NiO [R3̄m, No. 166], point defect F_O, sublattice concentration 1/14 by PBE (remark: doubtful) -> net spin moment of the cell 0.000 μB, largest spin moment on one atom 1.396 μB